Computed values

## HfZrTaSe6 (Cm)
r2SCAN+rVV10 results
average DOS within approximately ±0.4 eV of the Fermi level: 0.338 states/eV per atom

## CoTeS2 (R-3m), P substituting for S, 25% P
PBEsol+DMFT results
max. long-lived d moment (PM state): 0.096 μ_B
largest unscreened (instantaneous) d-shell local moment: 1.299 μ_B